DFT results

| crystal | space group | case | theory | remark | defect formation energy [eV] |
|---|---|---|---|---|---|
| MgTi2C | R-3m, rhombohedral | neutral Mg on the Ti site, 28 atoms per supercell, pure elements as reference | r2SCAN | - | 1.79 |
| La5Ag2Zn | I4/mcm, tetragonal | neutral La monovacancy (14-fold site), 32 atoms per supercell, pure elements as reference | vdW-DF3-opt1 | doubtful: it includes the strain energy of another functional's geometry | 1.55 |
| Sn5GeSe6 | C2/m, monoclinic | neutral Sn on the Se site (site 1 of 2), 36 atoms per supercell, pure elements as reference | HSE06 | doubtful: it includes the strain energy of another functional's geometry | 1.65 |
| Ag2CuAl2 | R-3m, rhombohedral | neutral Al monovacancy, 35 atoms per supercell, pure elements as reference | PET-MAD-S 1.6 (machine-learned potential) | - | 1.06 |
| Ga4Al3N7 | Cm, monoclinic | neutral N monovacancy (site 5 of 7), 28 atoms per supercell, pure elements as reference | PET-OMat-S (machine-learned potential) | - | 3.08 |
| TaRhCu4 | F-43m | neutral H interstitial, 24-atom cell, from the pure elements | SevenNet-l3i5 (machine-learned potential) | - | 0.30 |
| MgPd6Zn5 | Cmmm, orthorhombic | neutral Zn monovacancy (site 2 of 3), 36 atoms per supercell, pure elements as reference | r2SCAN | - | 1.68 |
| KMnCl3 | I4/mcm | neutral K vacancy, 30-atom cell, from the pure elements | LDA | doubtful: it includes the strain energy of another functional's geometry | 4.65 |
| Ti2TaNbC3 | R3m, rhombohedral | neutral Ti on the Ta site, 28 atoms per supercell, pure elements as reference | r2SCAN+SOC | doubtful: it includes the strain energy of another functional's geometry | -0.53 |
| Mg3HfNi8 | Cm, monoclinic | neutral Ni monovacancy (site 1 of 4), 36 atoms per supercell, pure elements as reference | HSE06 | doubtful: it includes the strain energy of another functional's geometry | 1.41 |
| YScAuAg | F-43m, cubic | neutral interstitial O atom, 32 atoms per supercell, pure elements as reference | r2SCAN+D3(BJ)-ATM | doubtful: a label or description may not fit the structure that was computed | -4.11 |
| Pd5HgSe | P4/mmm, tetragonal | neutral native Pd interstitial, 28 atoms per supercell, pure elements as reference | HSE06 | doubtful: it includes the strain energy of another functional's geometry | 1.38 |
| ordered Sc0.625In0.25Ga0.125N | Cm, monoclinic | neutral N monovacancy (site 6 of 8), 32 atoms per supercell, pure elements as reference | r2SCAN | - | 2.98 |
| Ca2Ni4ZnP3 | P-4m2 | neutral P vacancy (5-fold site), 30-atom cell, from the pure elements | PBEsol | - | 3.53 |
| TiAu2Sn | P4/mmm | neutral Ti vacancy, 32-atom cell, from the pure elements | SOGGA11 | doubtful: it includes the strain energy of another functional's geometry | 1.21 |
| Mg5Pt6Ni | Immm, orthorhombic | neutral interstitial B atom, 36 atoms per supercell, pure elements as reference | r2SCAN+rVV10 | - | -0.39 |
| Pt6PdSn | P4/mmm, tetragonal | neutral Sn on the Pt site (next to 4 Pd and 8 Pt), 32 atoms per supercell, pure elements as reference | r2SCAN | doubtful | -1.21 |
| MgCdZnS3 | Cm, monoclinic | neutral Mg on the Cd site, 36 atoms per supercell, pure elements as reference | SG4 | - | -1.49 |
| Ta3W13 | Amm2, orthorhombic | neutral interstitial C atom, 32-atom supercell, Ta-rich conditions | r2SCAN | - | 1.18 |
| ordered Sc0.125Ga0.625Al0.25N | Cm, monoclinic | neutral N monovacancy (site 1 of 8), 32 atoms per supercell, pure elements as reference | PET-OMat-S (machine-learned potential) | - | 3.78 |
| TaMoCuAl8 | Cm, monoclinic | neutral Al monovacancy (next to 8 Al, 2 Cu and 2 Ta), 33 atoms per supercell, pure elements as reference | r2SCAN+SOC | doubtful: it includes the strain energy of another functional's geometry | 1.62 |
| Fr4ZnP2 | R-3m, rhombohedral | neutral Fr monovacancy (6-fold site), 28 atoms per supercell, pure elements as reference | PET-MAD-S 1.6 (machine-learned potential) | - | 0.46 |
| Ge5Si2C | Pm, monoclinic | neutral Ge on the C site, 32 atoms per supercell, pure elements as reference | HSE06 | doubtful: it includes the strain energy of another functional's geometry | -2.57 |
| La8P4S3 | C2/m, monoclinic | neutral La monovacancy (next to 3 P and 3 S), 30 atoms per supercell, pure elements as reference | SCAN | doubtful: it includes the strain energy of another functional's geometry | 4.22 |